According to rev-vdW-DF2, Ag$_3$Sn (P6$_3$/mmc, hexagonal) (remark: doubtful: it includes the strain energy of another functional's geometry) has a formation enthalpy of -0.03 eV per atom. In the lab, Ag3Sn (Pmmn) shows a formation enthalpy of -16.8 kJ/mol (298 K).
According to GFN1-xTB (tight binding), B$_{\mathrm{As}}^{0}$ in B$_3$NPAs (Cm, monoclinic) (supercell of 24 atoms) has a DOS within ~0.4 eV of E$_F$ of 0.130 states/eV per atom.
According to PET-MAD-S 1.6 (machine-learned potential), CuCd$_2$AlS$_4$ (I$\bar{4}$, tetragonal) has a B$_0$ of 70 GPa.
At the LDA level, a (11$\bar{2}$0) slab of strontium hexafluorogermanate (SrGeF$_6$) (R$\bar{3}$m, rhombohedral) (slab thickness = 3.6 Å) (remark: doubtful: it includes the strain energy of another functional's geometry) shows a surface energy σ of 0.35 J m⁻².
At the PBEsol+DMFT level, FeCoRh$_2$As$_4$ (Cc, monoclinic) shows a max. long-lived d moment (PM state) of 0.332 μ_B, a maximum short-time (τ = 0) d-shell moment of 1.750 μ_B and a m*/m$_{band}$ of 1.340.
At the PBEsol level, Li$_{\mathrm{Hg}}$ in Rb$_2$HgO$_2$ (I4/mmm, tetragonal) (substitution level 1/9) shows a net spin magnetic moment per cell of 1 μ_B and a max. atomic spin moment m$_s$ of 0.339 μ_B.
At the r2SCAN level, a neutral Al vacancy in Al2SSe2 (I41md) (30-atom cell) shows an average outward relaxation of the first-neighbor shell around the defect of -0.303 Å and a max. displacement of host atoms of 0.997 Å.
According to vdW-DF-cx, Si$_{\mathrm{Ga}}$ (site 4 of 9) in Ir$_2$Ga$_9$ (Pc, monoclinic) (substitution level 1/36) (remark: doubtful: it includes the strain energy of another functional's geometry) has a substitutional energy of 0.20 eV.
According to HISS, a (110) slab of iron tetraphosphide (FeP$_4$) (C222$_1$, orthorhombic) (slab thickness = 8.9 Å) has a calculated E$_{gap}$ of 2.29 eV. In experiments on bulk FeP4 (monoclinic, P21/c), the band gap is 0.32 eV (300 K, thermal gap, twice the resistivity activation energy, resistivity vs temperature).
At the r2SCAN level, the GeSi$_3$C$_3$Sn (010) surface (Amm2, orthorhombic) (slab thickness = 13.8 Å) shows an average distance from each atom to its closest neighbor of 1.974 Å, a z$_{max}$ − z$_{min}$ of the slab's atomic positions of 13.25 Å and a smallest interatomic separation of 1.836 Å.
According to PBEsol+D3(BJ), V$_{\mathrm{As}}^{0}$ (site 5 of 6) in ordered Ga$_{0.5}$Al$_{0.5}$As (P3m1, trigonal) (relative to the pure elements, supercell of 48 atoms) (remark: doubtful: it includes the strain energy of another functional's geometry) has a formation energy of 3.89 eV.
At the r2SCAN level, V$_{\mathrm{Br}}^{0}$ (site 2 of 2) in cesium copper tribromide (CsCuBr$_3$) (I4/mmm, tetragonal) (supercell of 30 atoms) shows a net spin magnetic moment per cell of 1 μ_B and a max. atomic spin moment m$_s$ of 0.315 μ_B.
At the r²SCAN+D3(BJ)-ATM level, Zn$_{\mathrm{V}}^{0}$ (7-fold site) in zinc metavanadate (ZnV$_2$O$_6$) (Amm2, orthorhombic) (supercell of 36 atoms) (remark: doubtful: the moment doesn't fit the electron count, so bands are partly filled on this k-mesh) shows a net spin magnetic moment per cell of 2.779 μ_B and a max. atomic spin moment m$_s$ of 1.503 μ_B.
At the AM05 level, Cd$_7$S$_6$Se (R3m, rhombohedral) shows a calculated maximum bandgap in the neighbourhood of the Fermi energy of 0.729 eV and a calculated energy of the lowest unoccupied state relative to the highest occupied state of 0.729 eV.
At the LDA level, a neutral Ca-on-Sb antisite in Ca2Sb2O7 (Fd-3m) (44-atom cell) shows a calculated energy of the lowest unoccupied state relative to the highest occupied state of 0.000 eV.
At the HSE06 level, Nb2CrW2 (C2/m) (remark: doubtful: it includes the strain energy of another functional's geometry) shows an excess enthalpy over a mechanical mixture of C2/m Cr$_3$W$_2$ and C2/m Nb$_3$W$_2$ of 11.31 meV/atom.
According to HSE06, ScZn$_3$AlO$_6$ (R3m, rhombohedral) has a calculated maximum bandgap in the neighbourhood of the Fermi energy of 3.886 eV and a calculated energy of the lowest unoccupied state relative to the highest occupied state of 3.886 eV.
At the r2SCAN level, Cs$_{\mathrm{Rb}}$ in RbGaPH (P3m1, trigonal) (substitution level 1/9) shows an a-axis lattice constant of 3.962 Å, a c-axis length of 6.335 Å, an average distance from the impurity site to the 3 nearest atoms of 2.760 Å and a volume change per atom of 0.930 %.
According to r2SCAN, the (100) surface of NaAuO2 (Cmcm) (7.2 Å film) has a surface energy σ of 0.28 J m⁻².
According to r2SCAN, Sb$_{\mathrm{Fe}}$ in iron disilicide (FeSi$_2$) (P4/mmm, tetragonal) (substitution level 1/8) has a DOS within ~0.4 eV of E$_F$ of 0.223 states/eV per atom, a spin polarization near the Fermi level of 31.92 %, a net spin magnetic moment per cell of 5.903 μ_B and a max. atomic spin moment m$_s$ of 0.995 μ_B.
At the PBEsol level, the (100) surface of FePt4Ni4 (I4/mmm) (7.8 Å film) shows a DOS within ~0.2 eV of E$_F$ of 1.289 states/eV per atom, a spin polarization near the Fermi level of -41.42 % and a max. atomic spin moment m$_s$ of 2.911 μ_B.
At the r2SCAN level, the SrAg$_2$In$_5$ (010) surface (Immm, orthorhombic) (slab thickness = 12.2 Å) shows a DOS within ~0.2 eV of E$_F$ of 0.375 states/eV per atom.
At the HSEsol level, Sr substituting for Ti (15-fold site) in Ti5Ge3 (P63/mcm) (1 in 20) shows a DOS within ~0.4 eV of E$_F$ of 0.421 states/eV per atom.
According to r2SCAN, Sc4SnBi (Imma) has an atomic volume of 24.2 Å³/atom.